Within PET-OMat-S (machine-learned potential), In2GaAs3 (I-4m2) (-1.2% biaxial strain in the (001) plane) is found to have a volume of 27 Å³ per atom. Zn<sub>3</sub>S<sub>2</sub>Se (Imm2) was studied in PBEsol, where its volume equals 20 Å³ per atom.